## MgCoPt2B in #123, lattice parameters set to MgCoNi2B values
DFT-PBEsol results
elastic constant C44: 105.4 GPa
maximum site-projected spin moment: 0.000 μB
Voigt-Reuss-Hill Poisson ratio ν_VRH: 0.342
longitudinal acoustic velocity (polycrystalline average): 6.406 km s⁻¹
polycrystalline transverse sound velocity: 3.139 km s⁻¹
ΘD (elastic): 472.2 K

## Cs2Hg2Br2I3Cl in #6, uniaxial strain ε = -1.6% along [001]
evGW0@r2SCAN results
computed minimum direct band gap: 4.247 eV

## Sr2PdI in #11
DFT-PBEsol results
electronic DOS in a window of about ±0.2 eV centered on the Fermi energy: 0.412 states/eV per atom

## WPt2Co in #63, pressure: 4 GPa
r2SCAN+rVV10 results
remark: doubtful
M_orb for the most magnetic atomic species: 0.059 μB

## MgSnN2 in #166
DFT (LDA) results
hole conductivity effective mass (directional harmonic mean): 0.982 m_e

## Ti2Nb2CrN5 in #166, R-3m configuration, 14% heteroatomic pairs
DFT-PBEsol results
E_f: -1.33 eV atom⁻¹

## CoPt7 in #139, (001) plane strained biaxially by +1.6%
DFT-r2SCAN results
net spin moment: 0.48 μ_B/atom

## Al4S4TeSe in Cm
PET-MAD-S 1.6+D3(BJ) (machine-learned potential) results
cell volume per atom: 22.3 Å3/atom

## Cu3PS4 in #215
DFT-r2SCAN results
E_f: -0.35 eV atom⁻¹

## KFeTa2O6 in Fm-3m
DFT-PBEsol results
remark: not the ground state
net spin moment: 0.34 μ_B/atom

## Pd in Fm-3m
PBEsol+DMFT results
max. long-lived d moment (PM state): 0.138 μB
largest instantaneous d-shell magnetic moment: 0.738 μB
ratio of the quasiparticle effective mass to the band mass: 1.302

## AgRa2ReO6 in #225
revTPSS results
E_f: -1.89 eV atom⁻¹